When Ti₂AlN(0001)/hexagonal CdS(10-10) is calculated with r²SCAN+rVV10, the shortest distance across is 2.42 Å and the interface dipole is 0.11 eV. When the interface between Zr and diamond(100) is calculated with DFT-r2SCAN, the interface energy is 2.16 J/m².